First-principles data

[LDA] YLuTaNbO8 (space group P2) (remark: doubtful: it includes the strain energy of another functional's geometry): energy of formation = -3.59 eV/atom